Cu in place of one Rh atom 1.2 Å below the Rh(110) surface by BEEF-vdW on rescaled rev-vdW-DF2 geometries (remark: the same calculation in rev-vdW-DF2 missed its lab check on pure metals) -> reaction energy ΔE for host + Cu(s) → Cu-substituted host + Rh(s) 0.15 eV, energy change on moving the impurity to this site from an equivalent site 5.2 Å below the surface -0.09 eV
Ge in place of one Si atom 4.5 Å below the Si-terminated hexagonal MoSi2(10-11) surface by RPBE on rescaled rev-vdW-DF2 geometries (remark: the same calculation in rev-vdW-DF2 missed its lab check on pure metals) -> reaction energy ΔE for host + Ge(s) → Ge-substituted host + Si(s) 0.72 eV
Si-terminated C54-TiSi2(111) with one Ti atom 1.0 Å below the surface replaced by Mg, cell edges a₀ < b₀ < c₀ by rev-vdW-DF2 (remark: this method missed its lab check on pure metals; the clean surface is partly reconstructed) -> reaction energy ΔE for host + Mg(s) → Mg-substituted host + Ti(s) 1.66 eV, energy change on moving the impurity to this site from an equivalent site 4.7 Å below the surface -1.11 eV
Si in place of one Ni atom 0.5 Å below the Ni/Si-terminated NiSi(111) surface, axes b < a < c by rev-vdW-DF2 (remark: this method missed its lab check on pure metals; a host atom moved far off its site) -> E_sub (Si from Si(s), Ni to FM Ni(s)) 0.88 eV, energy change on moving the impurity to this site from an equivalent site 4.0 Å below the surface -1.51 eV
P in place of one Nb atom 3.3 Å below the Si-terminated NbSi2(10-12) surface, P relaxes off the site by r2SCAN+rVV10 on rescaled rev-vdW-DF2 geometries (remark: the same calculation in rev-vdW-DF2 missed its lab check on pure metals; metastable, as a structure with a displaced host atom lies lower) -> substitutional incorporation energy (P source: gaseous PH3 minus 3/2 H2, Nb sink: crystalline Nb) 3.52 eV
stepped Ir(211) with one Ir atom at a depth of 4.6 Å replaced by Hf by rev-vdW-DF2 (remark: this method missed its lab check on pure metals) -> reaction energy ΔE for host + Hf(s) → Hf-substituted host + Ir(s) -2.26 eV
Cu_Mo defect 0.7 Å below the Mo(111) surface by BEEF-vdW on rescaled rev-vdW-DF2 geometries (remark: the same calculation in rev-vdW-DF2 missed its lab check on pure metals) -> reaction energy ΔE for host + Cu(s) → Cu-substituted host + Mo(s) 0.32 eV
Ge_Ni substitutional defect 3.8 Å beneath the Ni-terminated (100) surface of δ-Ni2Si, lattice constants ordered b < a < c, germanium displaced from the site upon relaxation by BEEF-vdW on rescaled rev-vdW-DF2 geometries (remark: the same calculation in rev-vdW-DF2 missed its lab check on pure metals; the clean slab may be magnetic; a host atom moved far off its site) -> E_sub (Ge from Ge(s), Ni to FM Ni(s)) 1.67 eV
one bromine atom incorporated in MnP-type RhSi at the rhodium lattice site 3.3 Å below the (011) surface terminated by silicon, b < a < c setting by r2SCAN+rVV10 on rescaled rev-vdW-DF2 geometries (remark: the same calculation in rev-vdW-DF2 missed its lab check on pure metals; a whole plane shifted sideways, so it may depend on the slab's size; metastable, as a structure with a displaced host atom lies lower) -> incorporation energy of Br in place of Rh (Br supplied by gaseous HBr minus ½ H2, displaced atom going to crystalline Rh) 5.23 eV
Hf_Cu defect 2.5 Å below the Cu(110) surface by r2SCAN+rVV10 on rescaled rev-vdW-DF2 geometries (remark: the same calculation in rev-vdW-DF2 missed its lab check on pure metals) -> reaction energy ΔE for host + Hf(s) → Hf-substituted host + Cu(s) 0.14 eV, energy change on moving the impurity to this site from an equivalent site 3.7 Å below the surface -0.33 eV
Al-terminated θ-CuAl2(001) surface with one Al atom at 2.3 Å depth replaced by W by RPBE on rescaled rev-vdW-DF2 geometries (remark: the same calculation in rev-vdW-DF2 missed its lab check on pure metals) -> reaction energy ΔE for host + W(s) → W-substituted host + Al(s) 1.47 eV, energy change on moving the impurity to this site from an equivalent site 4.7 Å below the surface 0.24 eV
single C-for-Co substitution 3.8 Å under the terminating Si plane of CoSi2(111) by rev-vdW-DF2 (remark: this method missed its lab check on pure metals; the thin clean slab is slightly more stable with its upper planes slid) -> formation energy of substitutional C from gaseous CH4, yielding 2 H2(g) and ferromagnetic bulk Co 4.20 eV
single Mg-for-Ta substitution 4.0 Å under the terminating Al plane of Al3Ta(110) by RPBE on rescaled rev-vdW-DF2 geometries (remark: the same calculation in rev-vdW-DF2 missed its lab check on pure metals) -> reaction energy ΔE for host + Mg(s) → Mg-substituted host + Ta(s) 1.61 eV
Pt_Si in ZrSi2(021) (Si termination, depth 5.6 Å), axes c < a < b by rev-vdW-DF2 (remark: this method missed its lab check on pure metals) -> reaction energy ΔE for host + Pt(s) → Pt-substituted host + Si(s) 0.40 eV
Ag_Ru in a-Ru80P20, mean value over the sites sampled by r²SCAN (remark: not checked against measurements; a learned potential made the glass) -> substitutional energy with respect to bulk silver and bulk ruthenium 1.21 eV
single Hf-for-Al substitution 2.5 Å under the mixed Al–Sc termination of Al3Sc(111) by rev-vdW-DF2 (remark: this method missed its lab check on pure metals) -> reaction energy ΔE for host + Hf(s) → Hf-substituted host + Al(s) 1.03 eV, energy change on moving the impurity to this site from an equivalent site 4.9 Å below the surface -0.15 eV
arsenic incorporated at one Si lattice site 2.5 Å beneath the Si-terminated (112) surface of WSi2 (tetragonal) by rev-vdW-DF2 (remark: this method missed its lab check on pure metals) -> substitutional incorporation energy (As source: gaseous AsH3 minus 3/2 H2, Si sink: crystalline Si) -0.02 eV, energy change on moving the impurity to this site from an equivalent site 4.4 Å below the surface 0.08 eV
one As atom in Nb(110) (substitutional site, top surface layer) by BEEF-vdW on rescaled rev-vdW-DF2 geometries (remark: the same calculation in rev-vdW-DF2 missed its lab check on pure metals) -> substitutional incorporation energy (As source: gaseous AsH3 minus 3/2 H2, Nb sink: crystalline Nb) -2.57 eV, energy change on moving the impurity to this site from an equivalent site 4.6 Å below the surface -0.90 eV
Al on Ti's site in amorphous Ti42C17N41, mean over sites by PBEsol on r2SCAN geometries (remark: not checked against measurements; a learned potential made the glass) -> substitutional energy with respect to bulk aluminum and bulk titanium 1.81 eV
single Cl-for-Ta substitution 3.3 Å deep in the N-terminated ε-TaN(10-11) slab by rev-vdW-DF2 (remark: this method missed its lab check on pure metals) -> incorporation energy of Cl in place of Ta (Cl supplied by gaseous HCl minus ½ H2, displaced atom going to crystalline Ta) 6.19 eV
one Mn atom in W(110) (substitutional site, top surface layer) by RPBE on rescaled rev-vdW-DF2 geometries (remark: the same calculation in rev-vdW-DF2 missed its lab check on pure metals) -> E_f(Mn_W) referenced to a free Mn atom and solid W -3.25 eV, energy change on moving the impurity to this site from an equivalent site 4.4 Å below the surface -0.55 eV
S_Ru defect 4.6 Å below the Ru(10-10) surface by RPBE on rescaled rev-vdW-DF2 geometries (remark: the same calculation in rev-vdW-DF2 missed its lab check on pure metals) -> energy to replace one ruthenium atom with sulfur, using gaseous H2S minus H2 as the source and solid ruthenium as the sink 2.40 eV
Sb in place of one N atom 4.3 Å below the TiN(100) surface by rev-vdW-DF2 (remark: this method missed its lab check on pure metals; run without spin, though it may be magnetic) -> substitution energy (Sb taken from gaseous SbH3 minus 3/2 H2, N returned to gaseous NH3 minus 3/2 H2) 9.07 eV
single S-for-Al substitution 4.3 Å under the mixed Al–Rh termination of RhAl(110) by RPBE on rescaled rev-vdW-DF2 geometries (remark: the same calculation in rev-vdW-DF2 missed its lab check on pure metals) -> energy to replace one aluminum atom with sulfur, using gaseous H2S minus H2 as the source and solid aluminum as the sink 4.22 eV
single Ga-for-Co substitution 0.1 Å under the mixed Co–Si termination of CoSi(100) by r2SCAN+rVV10 on rescaled rev-vdW-DF2 geometries (remark: the same calculation in rev-vdW-DF2 missed its lab check on pure metals; the slab may have a lower magnetic state; the clean slab may be magnetic) -> Ga_Co defect formation energy with chemical potentials from gas-phase GaH3 minus 3/2 H2 for Ga and the ferromagnetic elemental solid for Co -1.29 eV
I in place of one Si atom in the top plane of the Ru/Si-terminated CsCl-type RuSi(110) surface, off-site relaxation of I by rev-vdW-DF2 (remark: this method missed its lab check on pure metals) -> incorporation energy of I in place of Si (I supplied by gaseous HI minus ½ H2, displaced atom going to crystalline Si) -0.14 eV, energy change on moving the impurity to this site from an equivalent site 4.2 Å below the surface -5.06 eV
germanium incorporated substitutionally at one lattice site 2.0 Å into ferromagnetic nickel from its (111) surface by BEEF-vdW on rescaled rev-vdW-DF2 geometries (remark: the same calculation in rev-vdW-DF2 missed its lab check on pure metals) -> E_sub (Ge from Ge(s), Ni to FM Ni(s)) -0.77 eV, energy change on moving the impurity to this site from an equivalent site 4.0 Å below the surface -0.01 eV